{"formula": "La4InSbSe2", "sg": "P2/m", "xc": "DFT (PBEsol)", "Debye temperature (elastic) [K]": 218.2}
{"formula": "MnRu₂Sb", "sg": "Fm3̄m, cubic", "xc": "DFT (PBEsol)", "Debye temperature (elastic) [K]": 419.8}
{"formula": "Ga₃B₃P₂Sb₄", "sg": "Cm, monoclinic", "xc": "PET-OMAD-S (machine-learned potential)", "Debye temperature (elastic) [K]": 375.1}
{"formula": "ZrV₂S", "sg": "Cmcm, orthorhombic", "case": "at the lattice parameters of ZrTi₂S", "xc": "DFT (PBEsol)", "Debye temperature (elastic) [K]": 479.6}
{"formula": "VFeGa", "sg": "I4mm", "xc": "DFT (PBEsol)", "Debye temperature (elastic) [K]": 486.3}
{"formula": "Sr4Pt3P", "sg": "Pmm2", "xc": "DFT (PBEsol)", "Debye temperature (elastic) [K]": 203.0}
{"formula": "Mg₂HgZnTe₄", "sg": "R3m, rhombohedral", "xc": "DFT (PBEsol)", "Debye temperature (elastic) [K]": 170.9}
{"formula": "CsRb₃P₂Br₁₀", "sg": "Pmm2, orthorhombic", "xc": "HSE06 hybrid DFT", "Debye temperature (elastic) [K]": 120.5}